With r2SCAN+rVV10, we obtain for C₄H₄Br₂CuN₈O₆ (space group P2₁/c) an electron effective mass of 38.00 m_e.